Simulation summary

When Al2PN (space group P-4m2) is calculated with GGA-PBE, the Hill-averaged shear modulus G$_{H}$ is 62.71 GPa, the E$_{VRH}$ is 159.9 GPa, the single-crystal elastic constant C11 is 201.6 GPa, the single-crystal elastic constant C12 is 63.35 GPa, the single-crystal elastic constant C13 is 94.39 GPa and the single-crystal elastic constant C33 is 157.2 GPa.

We ran PET-OMAD-S (machine-learned potential) on Y$_{2}$Ge$_{2}$O$_{7}$ (yttrium pyrogermanate) (space group C2/m, no. 12) (on the lattice of Y2Si2O7) and found that its Hill-averaged shear modulus G$_{H}$ is 28.65 GPa, its E$_{VRH}$ is 80.48 GPa, its Poisson's ratio ν$_{H}$ in the Hill approximation is 0.405, its longitudinal acoustic velocity (polycrystalline average) is 5.939 km/s, its shear sound speed (polycrystalline) is 2.377 km/s and its θ$_{D}$ from the mean sound velocity is 341.3 K.

We ran PET-OMat-S (machine-learned potential) on ThSbTe (space group P4/nmm, no. 129) and found that its Hill-averaged shear modulus G$_{H}$ is 34.13 GPa, its E$_{VRH}$ is 88.03 GPa, its single-crystal elastic constant C11 is 109.9 GPa, its single-crystal elastic constant C12 is 65.86 GPa, its single-crystal elastic constant C13 is 39.87 GPa and its single-crystal elastic constant C33 is 118.2 GPa.

We ran r²SCAN on ordered Si$_{0.5}$Sn$_{0.5}$ (space group P6$_{3}$mc, no. 186) and found that its Hill-averaged shear modulus G$_{H}$ is 42.37 GPa, its E$_{VRH}$ is 104.0 GPa, its total energy with respect to the P3m1 structure is 12.39 meV/atom, its Poisson's ratio ν$_{H}$ in the Hill approximation is 0.227 and its empirically estimated Vickers hardness is 6.397 GPa.